At the PBEsol on r2SCAN geometries level, Ga substituting for Pd in amorphous Pd80Si20 (averaged over sites) (remark: not checked against measurements; a learned potential made the glass; only 1 site gave a value; sites were chosen for an easy hop of the host's atom) shows an E_b(solute–V_Pd), neighbouring pair, positive for attraction of -0.07 eV.
According to HSE06-D3(BJ)//r2SCAN+rVV10 with a ωB97M-V cluster correction, the etch step (*O)3Si(OH) + HF(g) + NH3(g) → (*O)2SiF(OH) + *OH + NH3(g) (HF breaking the Si-O back bond, with NH3 as the proton's relay) on amorphous SiO2 bearing 2.1 trimethylsiloxy groups and 2.1 OH groups per nm² (Si center with Si-O distances of 1.60, 1.61, 1.62 and 1.65 Å before reaction, 1.61 Å bond cleaved, 1.45 nm² simulation cell) (remark: r2SCAN+rVV10 missed its lab check on barriers; a lower path may exist; a proton is already shared or passed in the adsorbed state; one patch of a glass that a learned potential made; one site of one small amorphous model) has an energy barrier from the adsorbed reactants to the transition state of 1.55 eV.
According to HSE06 ΔSCF on r2SCAN geometries, an In atom (neighbours O at 2.13, 2.16, 2.16, 2.21 and 2.22 Å; H at 1.89 Å; nearest metal In at 3.01 Å; 1.89 Å from the defect) at two interstitial H from a split H2 (charge 0; as one H on metal and a hydroxyl; the metals nearest to either H are In at 1.9 Å, In at 2.1 Å, In at 2.6 Å, In at 2.6 Å and In at 3.1 Å) in a-In2O3 (remark: not checked against measurements; a learned potential made the glass; includes a lasting rearrangement of the glass) has a core-electron binding energy shift ΔCEBE of In 3d from the In mean in the defect-free film of -0.27 eV.
At the r²SCAN level, HfO2 + 12.5 at.% Gd (cation basis), orthorhombic Pbca, antipolar, with 3.12% of O sites empty to balance the dopant charge (film constrained in plane to the (111) net of the polar phase, biaxially strained by +2%, own lowest-energy orientation, alloy modeled by one Hf28Gd4O62 SQS) (remark: not checked against measurements) shows a pseudocubic lattice parameter, shortest axis of 5.115 Å, an intermediate edge length of the pseudocubic cell of 5.172 Å and a largest of the three pseudocubic cell lengths of 5.282 Å.
According to r²SCAN, C_i diffusion in zirconium disilicide (space group No. 63) (rate-limiting saddle point for migration along [001], 2 Si + 1 Zr around C, Si host atoms displaced from ideal positions) has a minimum C-Si distance of 1.76 Å, a minimum C-Zr distance of 2.08 Å, an off-centre distance of carbon from the closest ideal silicon site (vacated) of 1.12 Å and a C jump distance of 1.13 Å.
According to HSE, a vacancy on the Si sublattice near the nitrided SiO2/4H-SiC interface on the polar faces (5.8 Å into the 4H-SiC from interface 1, the Si face, (0001), of 4H-SiC against nitrided SiO2, at a site bonded to 4 C) (remark: one site in one model; this method missed its lab check) has a C-13 isotropic hyperfine constant (A_iso) on the maximum-spin atom, charge state -1 of 124.9 MHz.
At the ωB97M-V/C-PCM//B3LYP-D4 level, the aqueous cleavage of the Ge-Si bond of GeH3-SiH3 (a cluster model of SiGe) by F⁻ with NH4⁺ (3 further explicit waters, etchant at 1 mol/L, its parts already together, direct path with no adduct) (remark: this method missed its lab check; no saddle was found, so a constrained structure stands in for it) shows a free energy of TS1 (forming Ge-F, breaking Ge-Si) relative to isolated reactants at 25 °C of 173.5 kJ mol⁻¹ and a ΔG_TS2 relative to the free reactants (Ge-O bond forming, T = 25 °C) of 173.2 kJ mol⁻¹.
At the HSE level, the Sc_Al–N_i complex in 2H-aluminum nitride (charge 0, spin 1/2, about Cs symmetry, nucleus: N with 4 Al at 1.87 to 1.91 Å, 3.01 Å from the atom with the most spin, mean of 2 alike) shows a ¹⁴N Fermi contact hyperfine constant of 2.97 MHz, a ¹⁴N dipolar HFCC A_dip (A∥ = A_iso + 2A_dip) of 0.72 MHz, a ¹⁴N nuclear quadrupole coupling constant of 0.26 MHz, a quadrupolar asymmetry parameter η_Q of 0.64, a spin-up minus spin-down electron count in the atom's Voronoi cell of 0.012 electrons and a site-projected net spin of s character (PAW sphere) of 0.001 electrons.